Relaxed structures from a DFT study of interstitial O near the interface of GeO2 on Ge(001)

They can include metastable forms and reference structures, such as a clean host or a free molecule. Learned potentials proposed many of the starting structures, and made any amorphous part.

A periodic cell (Ge124H6O64, charge -2), relaxed in r2SCAN:
194
Lattice="11.3532 0 0 0 11.3532 0 0.4811 -0.3806 28.5721" pbc="T T T"
H 4.339 9.281 0.049
O 5.014 4.803 0.084
O 5.778 0.564 0.576
O 3.162 2.81 0.793
O 8.579 8.216 0.769
H 11.13 5.416 0.994
Ge 7.21 1.361 1.306
Ge 2.035 7.436 1.291
Ge 9.76 9.461 1.31
Ge 1.974 1.641 1.444
Ge 4.28 4.011 1.496
Ge 10.179 4.35 1.535
Ge 3.865 9.171 1.482
Ge 7.455 7.106 1.661
Ge 8.605 11.183 2.639
Ge 2.953 5.621 2.735
Ge 0.195 8.391 2.658
Ge 3.053 11.172 2.715
Ge 0.184 2.743 2.753
Ge 5.911 2.776 2.82
Ge 5.737 8.353 2.849
Ge 8.742 5.588 3.031
Ge 10.079 1.249 4.081
Ge 4.493 1.249 4.165
Ge 1.56 4.191 4.185
Ge 1.524 9.867 4.159
Ge 7.192 9.855 4.164
Ge 7.253 4.151 4.307
Ge 4.399 6.903 4.267
Ge 10.222 7.039 4.271
Ge 3.009 2.709 5.533
Ge 8.712 2.674 5.584
Ge 2.976 8.418 5.589
Ge 8.683 8.458 5.569
Ge 0.121 11.254 5.597
Ge 5.812 5.535 5.698
Ge 0.216 5.575 5.683
Ge 5.852 11.232 5.659
Ge 1.608 1.284 6.991
Ge 7.293 1.293 7.043
Ge 4.394 4.089 7.049
Ge 10.102 4.129 7.008
Ge 7.284 7.007 6.992
Ge 4.377 9.842 7.043
Ge 1.617 6.998 7.083
Ge 10.077 9.841 7.054
Ge 0.17 2.699 8.396
Ge 5.884 2.732 8.423
Ge 8.694 5.582 8.399
Ge 5.835 8.393 8.401
Ge 8.673 -0.114 8.508
Ge 3.123 0.033 8.498
Ge 3.012 5.542 8.494
Ge 0.175 8.425 8.466
Ge 7.291 4.188 9.824
Ge 1.648 9.879 9.791
Ge 10.144 1.304 9.889
Ge 1.505 4.136 9.867
Ge 4.452 6.994 9.878
Ge 10.09 6.982 9.853
Ge 7.252 9.752 9.881
Ge 4.626 1.521 10.136
Ge 8.732 2.782 11.236
Ge 2.987 8.418 11.246
Ge 2.865 2.724 11.312
Ge 5.873 5.575 11.269
Ge 11.484 5.573 11.286
Ge 8.691 8.372 11.31
Ge 5.799 11.082 11.307
Ge 0.197 11.177 11.266
O 5.682 2.595 11.407
Ge 7.023 1.521 12.437
Ge 4.589 3.946 12.582
Ge 1.626 6.952 12.643
Ge 1.571 1.224 12.736
Ge 10.12 4.137 12.741
Ge 7.232 6.972 12.729
Ge 10.133 9.801 12.71
Ge 4.373 9.752 12.784
Ge 8.599 0.034 13.768
Ge 3.098 5.533 13.987
Ge 11.567 2.675 14.122
Ge 8.673 5.579 14.148
Ge 0.254 8.345 14.101
Ge 5.791 8.344 14.197
Ge 3.007 -0.129 14.261
Ge 5.888 2.703 14.272
Ge 7.349 9.899 15.26
Ge 10.03 1.223 15.351
Ge 1.666 4.163 15.439
Ge 10.174 6.95 15.544
Ge 7.283 4.188 15.637
Ge 4.232 6.991 15.622
Ge 4.503 1.246 15.703
Ge 1.557 9.759 15.709
Ge 9.165 8.946 16.545
Ge 10.89 10.762 16.699
Ge 8.989 2.88 16.8
Ge 3.31 3.047 16.919
Ge 11.377 5.258 16.86
Ge 5.617 5.462 16.908
Ge 6.052 11.111 16.892
Ge 2.961 8.402 17.285
O 10.193 4.034 17.366
O 4.513 4.211 17.56
H 6.91 0.608 17.828
H 0.623 5.677 18.186
O 6.354 6.42 18.235
O 8.408 8.803 18.171
O 10.834 0.153 18.34
O 8.498 2.148 18.36
O 2.474 2.519 18.408
Ge 4.719 9.72 18.378
O 2.122 7.454 18.629
O 3.976 -0.257 19.242
O 10.691 7.507 19.384
O 6.743 3.89 19.582
Ge 9.199 8.411 19.668
O 5.498 8.756 19.677
Ge 8.258 3.017 19.836
Ge 6.356 7.237 19.775
Ge 0.975 8.017 19.827
O 1.12 9.758 19.762
Ge 11.075 10.805 19.902
Ge 2.61 2.985 20.073
O 9.623 4.03 20.22
O 3.849 4.189 20.333
O 7.964 7.489 20.474
O 9.704 9.872 20.508
O 1.142 3.791 20.55
Ge 5.518 4.42 20.734
Ge 3.977 0.235 20.896
O 11.477 0.762 20.956
O 5.674 6.142 20.988
O 2.877 1.572 21.069
O 8.05 1.913 21.178
Ge 10.953 3.906 21.34
O 5.603 0.691 21.365
O 1.269 7.575 21.5
O 3.5 10.241 21.894
Ge 6.576 1.92 22.12
O 10.872 5.43 22.147
O 5.885 3.529 22.202
Ge 11.226 1.1 22.647
O 10.672 2.751 22.617
O 5.697 8.43 22.584
Ge 0.434 6.738 22.797
O 10.055 -0.02 23.241
Ge 4.423 9.509 23.172
O 3.404 2.832 23.606
O 10.462 7.581 23.632
O 1.278 0.976 23.688
O 7.717 6.431 23.706
O 6.987 1.531 23.757
Ge 6.125 7.184 23.769
O 1.71 6.256 23.902
H 3.911 3.555 23.994
O 4.68 6.149 23.958
O 3.23 8.632 24.1
O 5.021 10.828 24.157
Ge 2.096 2.232 24.59
Ge 9.251 6.737 24.61
Ge 3.195 6.945 24.554
O 7.921 10.353 24.616
Ge 6.56 0.101 24.651
Ge 9.521 -0.281 24.892
O 0.994 3.551 24.879
O 10.045 5.254 25.109
O 6.037 8.233 25.184
O 10.472 9.781 25.555
H 9.499 0.976 25.737
O 2.8 1.521 26.022
Ge 11.244 4.316 25.982
O 8.744 7.635 26.038
O 6.422 0.674 26.298
O 3.106 6.713 26.285
O 1.692 10.2 26.449
Ge 7.098 8.007 26.541
O 10.387 3.009 26.786
O 0.473 7.726 26.867
Ge 11.529 9.441 26.878
Ge 2.654 0.148 27.077
O 0.876 5.11 27.198
O 6.398 6.597 27.284
Ge 1.75 6.637 27.432
O 4.196 10.752 27.43
O 6.923 9.458 27.501
O 8.128 4.354 27.637
Ge 5.933 10.928 27.558
Ge 9.357 3.222 28.212
Ge 6.955 5.398 28.447
O 10.815 9.904 28.407
O 1.779 0.632 28.507
O 8.591 1.649 28.492

A periodic cell (Ge124H6O64, charge -1, net moment 1 μB), relaxed in r2SCAN:
194
Lattice="11.3532 0 0 0 11.3532 0 0.4811 -0.3806 28.5721" pbc="T T T"
H 4.352 9.264 0.049
O 5.027 4.821 0.078
O 5.778 0.572 0.593
O 8.594 8.227 0.745
O 3.183 2.82 0.751
H 11.139 5.422 0.987
Ge 7.212 1.374 1.308
Ge 2.03 7.438 1.278
Ge 9.767 9.473 1.289
Ge 1.989 1.664 1.414
Ge 4.286 4.018 1.474
Ge 10.187 4.356 1.526
Ge 3.868 9.162 1.479
Ge 7.475 7.121 1.646
Ge 0.192 8.397 2.639
Ge 8.605 11.182 2.626
Ge 0.188 2.739 2.733
Ge 2.942 5.611 2.709
Ge 3.052 11.183 2.676
Ge 5.914 2.795 2.819
Ge 5.745 8.347 2.839
Ge 8.75 5.596 3.016
Ge 4.489 1.253 4.141
Ge 10.072 1.254 4.061
Ge 1.526 9.883 4.119
Ge 1.554 4.188 4.178
Ge 4.407 6.873 4.23
Ge 7.193 9.856 4.159
Ge 7.264 4.171 4.304
Ge 10.226 7.045 4.262
Ge 3.019 2.713 5.518
Ge 2.955 8.375 5.511
Ge 8.702 2.673 5.576
Ge 8.674 8.447 5.559
Ge 0.102 11.242 5.564
Ge 5.849 11.246 5.641
Ge 5.814 5.539 5.703
Ge 0.203 5.567 5.676
Ge 1.56 1.313 6.942
Ge 4.404 9.746 6.941
Ge 7.278 1.308 7.048
Ge 10.096 4.115 7.014
Ge 7.277 7.016 7.013
Ge 10.064 9.837 7.033
Ge 4.396 4.092 7.053
Ge 1.619 6.995 7.055
Ge 2.945 11.145 8.282
Ge 0.174 2.715 8.428
Ge 8.658 5.546 8.404
Ge 5.843 8.414 8.436
Ge 11.483 8.375 8.422
Ge 8.663 -0.111 8.476
Ge 5.817 2.687 8.457
Ge 3.018 5.558 8.467
Ge 4.342 1.163 9.7
Ge 7.242 4.156 9.846
Ge 1.562 9.801 9.807
Ge 10.107 1.302 9.872
Ge 1.564 4.157 9.869
Ge 4.452 6.987 9.879
Ge 10.064 6.96 9.854
Ge 7.229 9.848 9.911
Ge 2.791 2.412 11.071
Ge 8.696 2.777 11.246
Ge 3.018 8.441 11.247
Ge 11.464 11.139 11.25
Ge 5.742 -0.085 11.281
Ge 5.896 5.601 11.295
Ge 11.492 5.563 11.283
Ge 8.654 8.385 11.285
O 4.068 2.895 12.21
Ge 7.178 1.425 12.598
Ge 1.598 7.011 12.631
Ge 1.505 1.142 12.691
Ge 10.101 4.151 12.739
Ge 7.264 7 12.734
Ge 10.096 9.761 12.695
Ge 4.382 9.837 12.766
Ge 4.715 4.339 13.009
Ge 8.608 -0.044 13.873
Ge 11.559 2.66 14.062
Ge 2.975 5.644 14.112
Ge 0.25 8.375 14.141
Ge 5.779 8.37 14.149
Ge 8.7 5.608 14.163
Ge 2.993 -0.106 14.255
Ge 6.041 2.773 14.334
Ge 7.319 9.852 15.321
Ge 10.055 1.234 15.373
Ge 1.66 4.09 15.448
Ge 4.548 1.278 15.647
Ge 10.21 6.933 15.575
Ge 7.415 4.215 15.729
Ge 4.275 7.043 15.655
Ge 1.59 9.774 15.746
Ge 9.179 8.919 16.57
Ge 10.899 10.746 16.707
Ge 9.079 2.882 16.889
Ge 3.356 3.034 16.91
Ge 11.43 5.238 16.881
Ge 5.66 5.474 16.91
Ge 6.032 11.123 16.904
Ge 2.95 8.392 17.331
O 10.348 3.958 17.467
O 4.509 4.255 17.529
H 6.927 0.623 17.803
H 0.74 5.726 18.151
O 6.353 6.461 18.228
O 8.422 8.794 18.187
O 10.794 0.157 18.329
O 8.518 2.152 18.414
O 2.517 2.497 18.383
Ge 4.706 9.736 18.403
O 2.145 7.456 18.698
O 3.962 -0.242 19.252
O 10.702 7.502 19.407
O 6.721 3.897 19.581
Ge 9.206 8.401 19.693
O 5.518 8.784 19.683
O 1.1 9.779 19.726
Ge 6.352 7.253 19.787
Ge 8.239 3.039 19.88
Ge 0.976 8.04 19.868
Ge 11.053 10.82 19.9
Ge 2.594 2.985 20.053
O 9.58 4.083 20.253
O 3.83 4.19 20.311
O 1.101 3.785 20.449
O 7.961 7.483 20.487
O 9.698 9.873 20.517
Ge 5.493 4.431 20.732
Ge 3.958 0.253 20.91
O 11.445 0.784 20.942
O 5.64 6.155 20.972
O 2.836 1.577 21.06
O 8.03 1.938 21.219
Ge 10.955 3.938 21.319
O 5.579 0.736 21.358
O 1.265 7.66 21.552
O 3.497 10.247 21.896
Ge 6.547 1.948 22.147
O 10.919 5.469 22.107
O 5.863 3.562 22.21
Ge 11.219 1.126 22.639
O 10.698 2.788 22.603
O 5.696 8.438 22.591
Ge 0.445 6.766 22.823
O 10.033 0.026 23.238
Ge 4.421 9.518 23.179
O 3.397 2.84 23.582
O 10.46 7.59 23.647
O 1.275 0.983 23.67
O 7.719 6.447 23.719
O 6.949 1.564 23.784
Ge 6.129 7.203 23.788
O 1.719 6.263 23.917
H 3.92 3.546 23.98
O 4.689 6.165 23.976
O 3.231 8.643 24.109
O 5.016 10.845 24.153
Ge 2.1 2.233 24.576
Ge 9.252 6.745 24.625
Ge 3.203 6.957 24.568
O 7.917 10.381 24.621
Ge 6.548 0.118 24.667
Ge 9.517 -0.252 24.893
O 1 3.549 24.88
O 10.051 5.256 25.098
O 6.046 8.263 25.194
O 10.477 9.807 25.539
H 9.498 0.997 25.748
O 2.823 1.51 25.992
Ge 11.246 4.318 25.976
O 8.752 7.65 26.051
O 6.409 0.685 26.315
O 3.109 6.729 26.299
O 1.702 10.198 26.445
Ge 7.107 8.027 26.551
O 10.39 3.011 26.784
O 0.463 7.736 26.857
Ge 11.53 9.454 26.861
Ge 2.659 0.154 27.065
O 0.871 5.117 27.195
O 6.403 6.612 27.281
Ge 1.738 6.647 27.424
O 6.93 9.472 27.519
O 4.193 10.757 27.458
O 8.14 4.368 27.63
Ge 5.93 10.936 27.573
Ge 9.361 3.229 28.206
Ge 6.968 5.414 28.437
O 10.823 9.922 28.394
O 1.777 0.661 28.484
O 8.589 1.659 28.493

A periodic cell (Ge124H6O64, charge -2), relaxed in r2SCAN:
194
Lattice="11.3532 0 0 0 11.3532 0 0.4811 -0.3806 28.5721" pbc="T T T"
O 5.013 4.807 0.119
H 4.354 9.272 0.075
O 5.749 0.54 0.575
O 3.202 2.793 0.795
O 8.586 8.192 0.756
H 11.11 5.396 0.979
Ge 2.015 7.407 1.249
Ge 7.181 1.341 1.305
Ge 9.769 9.427 1.312
Ge 2.01 1.631 1.45
Ge 4.279 4.012 1.528
Ge 10.165 4.325 1.521
Ge 3.846 9.128 1.499
Ge 7.458 7.103 1.673
Ge 8.609 11.17 2.621
Ge 0.222 2.743 2.718
Ge 0.205 8.367 2.665
Ge 3.082 11.157 2.706
Ge 5.918 2.774 2.842
Ge 2.938 5.623 2.753
Ge 5.746 8.365 2.849
Ge 8.751 5.586 3.022
Ge 10.14 1.223 4.018
Ge 4.491 1.24 4.17
Ge 1.559 4.175 4.201
Ge 1.54 9.858 4.156
Ge 7.193 9.858 4.177
Ge 7.277 4.155 4.317
Ge 4.418 6.897 4.27
Ge 10.22 7.034 4.279
Ge 3.027 2.706 5.535
Ge 8.848 2.707 5.48
Ge 3.004 8.428 5.581
Ge 8.685 8.463 5.571
Ge 0.124 11.239 5.588
Ge 5.891 -0.068 5.672
Ge 5.827 5.535 5.719
Ge 0.239 5.593 5.691
Ge 7.453 1.36 6.915
Ge 1.56 1.321 6.983
Ge 10.136 4.152 7.027
Ge 7.279 7.032 7.022
Ge 4.428 9.841 7.038
Ge 4.372 4.1 7.073
Ge 1.637 7.018 7.089
Ge 10.057 9.845 7.071
Ge 6.159 2.93 8.224
Ge 0.193 2.738 8.45
Ge 8.748 5.653 8.404
Ge 2.917 11.212 8.407
Ge 8.668 -0.066 8.5
Ge 3.03 5.583 8.508
Ge 0.164 8.418 8.454
Ge 5.853 8.423 8.462
O 5.693 1.558 9.262
Ge 7.354 4.29 9.835
Ge 10.132 1.328 9.899
Ge 1.585 4.152 9.908
Ge 4.456 7.004 9.915
Ge 10.118 7.01 9.884
Ge 1.567 9.807 9.867
Ge 7.213 9.864 9.924
Ge 4.215 1.029 10.098
Ge 8.694 2.799 11.243
Ge 0.208 -0.113 11.297
Ge 3.017 2.751 11.343
Ge 5.879 5.575 11.305
Ge 11.504 5.571 11.306
Ge 3.024 8.442 11.307
Ge 8.677 8.424 11.295
Ge 5.727 11.093 11.473
Ge 7.178 1.388 12.575
Ge 1.591 7.003 12.678
Ge 7.262 6.986 12.748
Ge 10.139 9.82 12.706
Ge 1.64 1.262 12.755
Ge 10.104 4.145 12.764
Ge 4.46 4.165 12.759
Ge 4.363 9.724 12.936
Ge 8.636 -0.011 13.89
Ge 11.588 2.693 14.113
Ge 2.996 5.611 14.107
Ge 5.881 2.733 14.171
Ge 8.714 5.621 14.175
Ge 0.245 8.403 14.159
Ge 3.01 -0.102 14.329
Ge 5.822 8.313 14.253
Ge 7.344 9.874 15.337
Ge 10.073 1.255 15.391
Ge 1.659 4.125 15.521
Ge 7.288 4.191 15.585
Ge 10.196 6.978 15.604
Ge 4.548 1.282 15.694
Ge 4.287 6.986 15.691
Ge 1.562 9.797 15.768
Ge 9.189 8.968 16.606
Ge 8.977 2.904 16.795
Ge 10.897 10.792 16.769
Ge 6.059 -0.214 16.924
Ge 11.387 5.277 16.916
Ge 5.669 5.447 16.94
Ge 3.377 3.059 16.958
Ge 2.966 8.409 17.301
O 10.156 4.079 17.365
O 4.541 4.244 17.629
H 6.932 0.604 17.873
O 6.444 6.424 18.227
O 8.402 8.855 18.217
O 8.46 2.163 18.337
H 0.614 5.639 18.266
O 10.795 0.211 18.391
O 2.54 2.482 18.421
Ge 4.724 9.726 18.392
O 2.118 7.454 18.625
O 3.961 11.084 19.257
O 10.685 7.526 19.354
O 6.715 3.88 19.58
Ge 9.203 8.424 19.701
O 5.518 8.747 19.664
O 1.108 9.775 19.697
Ge 8.229 3.005 19.833
Ge 6.379 7.231 19.777
Ge 0.965 8.036 19.814
Ge 11.073 10.822 19.934
Ge 2.607 2.968 20.09
O 9.604 4.004 20.2
O 3.821 4.192 20.369
O 1.108 3.752 20.488
O 7.974 7.489 20.499
O 9.725 9.868 20.557
Ge 5.499 4.414 20.741
Ge 3.959 0.219 20.916
O 11.496 0.756 20.997
O 5.662 6.139 20.965
O 2.866 1.561 21.09
O 8.026 1.893 21.169
Ge 10.939 3.9 21.316
O 5.587 0.683 21.36
O 1.236 7.634 21.495
O 3.471 10.217 21.895
O 10.864 5.462 22.041
Ge 6.558 1.909 22.125
O 5.882 3.525 22.203
O 10.668 2.769 22.613
O 5.668 8.424 22.575
Ge 11.223 1.116 22.682
Ge 0.411 6.74 22.768
Ge 4.387 9.484 23.182
O 10.033 0.016 23.268
O 3.394 2.853 23.614
O 10.437 7.565 23.61
O 1.29 0.978 23.692
O 7.693 6.426 23.656
Ge 6.101 7.168 23.748
O 6.945 1.526 23.764
O 1.702 6.206 23.818
O 4.666 6.119 23.906
H 3.926 3.546 24.022
O 3.201 8.588 24.099
O 4.977 10.818 24.149
Ge 3.171 6.887 24.518
Ge 2.098 2.237 24.605
Ge 9.219 6.711 24.577
O 7.879 10.347 24.582
Ge 6.516 0.088 24.654
Ge 9.466 -0.274 24.906
O 0.958 3.525 24.865
O 9.993 5.199 25.007
O 6.009 8.199 25.174
O 10.393 9.778 25.573
H 9.413 0.974 25.758
Ge 11.166 4.277 25.936
O 2.816 1.539 26.034
O 8.713 7.588 26.015
O 3.064 6.577 26.227
O 6.385 0.656 26.299
O 1.631 10.272 26.381
Ge 7.075 7.983 26.532
O 10.307 2.969 26.738
O 0.499 7.728 26.689
Ge 11.521 9.427 26.834
Ge 2.642 0.149 27.071
O 0.738 5.102 27.163
O 6.371 6.593 27.301
Ge 1.688 6.593 27.373
O 4.169 10.706 27.398
O 6.923 9.451 27.468
O 8.107 4.357 27.63
Ge 5.904 10.9 27.558
Ge 9.325 3.207 28.196
O 10.879 9.832 28.41
O 1.796 0.625 28.516
O 8.546 1.641 28.487
Ge 6.948 5.401 28.463

A periodic cell (Ge124H6O64), relaxed in r2SCAN:
194
Lattice="11.3532 0 0 0 11.3532 0 0.4811 -0.3806 28.5721" pbc="T T T"
O 5.039 4.844 0.107
H 4.364 9.289 0.058
O 5.801 0.574 0.588
O 3.219 2.828 0.792
O 8.605 8.248 0.769
H 11.15 5.457 1.002
Ge 7.223 1.381 1.308
Ge 2.046 7.445 1.288
Ge 9.783 9.491 1.307
Ge 2.013 1.67 1.413
Ge 4.31 4.041 1.506
Ge 10.199 4.38 1.519
Ge 3.878 9.179 1.485
Ge 7.476 7.139 1.645
Ge 8.622 11.205 2.639
Ge 0.237 2.778 2.71
Ge 2.973 5.646 2.745
Ge 0.213 8.413 2.659
Ge 3.065 11.193 2.7
Ge 5.936 2.802 2.831
Ge 5.761 8.382 2.849
Ge 8.763 5.625 3.012
Ge 10.156 1.269 4.014
Ge 4.505 1.267 4.152
Ge 1.576 4.212 4.188
Ge 1.547 9.886 4.155
Ge 7.201 9.888 4.175
Ge 7.291 4.189 4.298
Ge 4.43 6.928 4.268
Ge 10.233 7.066 4.268
Ge 3.025 2.72 5.531
Ge 8.841 2.731 5.482
Ge 3.001 8.444 5.587
Ge 8.688 8.479 5.569
Ge 0.12 11.258 5.587
Ge 5.88 -0.054 5.67
Ge 0.236 5.61 5.679
Ge 5.832 5.556 5.708
Ge 7.446 1.374 6.906
Ge 1.561 1.337 6.974
Ge 10.136 4.168 7.018
Ge 7.279 7.051 7.012
Ge 4.421 9.857 7.038
Ge 4.377 4.122 7.053
Ge 1.631 7.028 7.08
Ge 10.058 9.864 7.065
Ge 6.136 2.918 8.233
Ge 0.174 2.737 8.444
Ge 8.729 5.647 8.398
Ge 2.899 11.21 8.406
Ge 8.646 -0.064 8.495
Ge 3.008 5.571 8.501
Ge 5.838 8.428 8.456
Ge 11.492 8.41 8.451
O 5.67 1.541 9.251
Ge 7.341 4.283 9.834
Ge 10.113 1.324 9.888
Ge 1.566 4.141 9.901
Ge 4.445 6.995 9.897
Ge 10.091 7.004 9.875
Ge 1.545 9.802 9.857
Ge 7.198 9.86 9.918
Ge 4.193 1.026 10.096
Ge 8.66 2.773 11.24
Ge 11.525 -0.132 11.29
Ge 2.979 2.733 11.35
Ge 11.467 5.547 11.294
Ge 5.848 5.555 11.3
Ge 2.989 8.409 11.289
Ge 8.643 8.403 11.294
Ge 5.698 11.076 11.463
Ge 7.144 1.368 12.571
Ge 1.601 1.237 12.75
Ge 1.559 6.978 12.659
Ge 7.231 6.961 12.743
Ge 10.107 9.801 12.696
Ge 4.427 4.147 12.753
Ge 10.074 4.123 12.751
Ge 4.335 9.699 12.909
Ge 8.592 -0.047 13.889
Ge 11.538 2.656 14.111
Ge 2.952 5.581 14.101
Ge 11.561 8.371 14.143
Ge 5.835 2.704 14.169
Ge 8.672 5.582 14.169
Ge 5.773 8.275 14.245
Ge 2.961 -0.15 14.315
Ge 7.299 9.836 15.329
Ge 10.027 1.218 15.389
Ge 1.616 4.09 15.505
Ge 7.246 4.156 15.581
Ge 10.164 6.944 15.581
Ge 4.502 1.236 15.673
Ge 4.242 6.953 15.686
Ge 1.525 9.752 15.761
Ge 9.146 8.921 16.595
Ge 10.858 10.744 16.747
Ge 8.93 2.865 16.795
Ge 3.316 2.998 16.942
Ge 11.345 5.244 16.904
Ge 5.621 5.407 16.932
Ge 6.019 11.107 16.916
O 10.102 4.06 17.332
Ge 2.934 8.379 17.309
O 4.508 4.169 17.572
H 6.9 0.603 17.828
H 0.574 5.618 18.247
O 6.365 6.412 18.206
O 8.385 8.799 18.206
O 8.446 2.145 18.346
O 10.768 0.145 18.367
O 2.483 2.451 18.409
Ge 4.696 9.704 18.402
O 2.085 7.415 18.612
O 3.947 11.07 19.252
O 10.669 7.479 19.369
O 6.736 3.9 19.577
Ge 9.184 8.379 19.7
O 5.498 8.728 19.66
O 1.089 9.733 19.695
Ge 8.243 3.015 19.838
Ge 6.345 7.202 19.772
Ge 0.949 7.995 19.826
Ge 11.053 10.782 19.925
Ge 2.595 2.945 20.081
O 9.628 4.007 20.192
O 3.839 4.145 20.312
O 1.119 3.762 20.495
O 7.947 7.443 20.481
O 9.7 9.832 20.542
Ge 5.499 4.393 20.737
Ge 3.966 0.215 20.914
O 11.478 0.732 20.968
O 5.622 6.121 20.962
O 2.847 1.537 21.078
O 8.042 1.9 21.166
O 5.595 0.694 21.332
Ge 10.95 3.894 21.327
O 1.257 7.583 21.496
O 3.503 10.21 21.895
Ge 6.572 1.902 22.119
O 10.884 5.43 22.11
O 5.883 3.514 22.202
O 10.676 2.746 22.606
O 5.696 8.408 22.583
Ge 11.224 1.092 22.658
Ge 0.433 6.73 22.797
O 10.045 -0.019 23.25
Ge 4.428 9.491 23.181
O 3.399 2.835 23.573
O 10.459 7.573 23.621
O 1.277 0.972 23.692
O 6.995 1.512 23.748
O 7.718 6.425 23.715
Ge 6.128 7.177 23.782
O 1.712 6.249 23.897
H 3.928 3.537 23.97
O 4.686 6.14 23.973
O 3.232 8.623 24.112
O 5.028 10.824 24.145
Ge 2.109 2.231 24.577
Ge 9.254 6.735 24.612
Ge 3.197 6.934 24.557
O 7.928 10.343 24.644
Ge 6.565 0.09 24.655
Ge 9.527 -0.283 24.906
O 1.01 3.55 24.88
O 10.063 5.258 25.102
O 6.041 8.246 25.183
O 10.489 9.782 25.563
H 9.508 0.974 25.75
O 2.841 1.515 25.994
Ge 11.257 4.317 25.975
O 8.753 7.638 26.04
O 6.421 0.683 26.296
O 3.104 6.709 26.291
Ge 7.11 8.029 26.534
O 1.718 10.198 26.458
O 10.398 3.012 26.785
O 0.472 7.737 26.91
Ge 11.548 9.456 26.884
Ge 2.678 0.158 27.062
O 0.874 5.11 27.208
O 6.404 6.623 27.284
Ge 1.75 6.634 27.43
O 6.931 9.469 27.512
O 4.21 10.768 27.47
O 8.147 4.377 27.639
Ge 5.949 10.943 27.563
Ge 9.373 3.24 28.203
Ge 6.977 5.431 28.435
O 10.848 9.939 28.419
O 1.804 0.674 28.486
O 8.608 1.672 28.507
